Computed values

With DFT (PBEsol), we obtain for SrPt₆As₂ [Pa3̄] a density of 14.41 g/cm3, a decomposition energy (negative if stable) of 52 meV/atom and a D(EF) of 0.34 per eV per atom.